Computed values

DFT-PBEsol predicts that PdAu2Sn (space group P3m1) (at 8 GPa) has a near-Fermi-level density of states (DOS, window half-width ≈ 0.2 eV) of 0.310 states/eV per atom.